compound	space group	system	functional	result
trigonal PtSnSe4	No. 164	constrained to the SnPtS4 lattice	DFT (LDA)	electronic density of states near the Fermi level (within about 0.2 eV) 0.228 states/eV per atom
ZrAgTeSe	R3m	at 4 GPa	BLYP	electronic density of states near the Fermi level (within about 0.2 eV) 0.575 states/eV per atom; ⟨v_F⟩ 3.996 10⁵ m/s
hexagonal Nb4TaN5	No. 187	-	DFT (LDA)	electronic density of states near the Fermi level (within about 0.2 eV) 0.100 states/eV per atom
tetragonal AgTi	No. 129	constrained to the TiCu lattice	DFT (LDA)	electronic density of states near the Fermi level (within about 0.2 eV) 0.454 states/eV per atom; ⟨v_F⟩ 4.945 10⁵ m/s